First-principles data

α-PbO2-type manganese difluoride, neutral missing Mn atom, 24-atom cell, F-rich
functional: DFT (PBEsol)
formation energy: -5.24 eV

(001)-oriented tetragonal RhTa surface [P4/nmm, tetragonal], 11.9 Å film
functional: DFT (PBEsol)
work function: 3.79 eV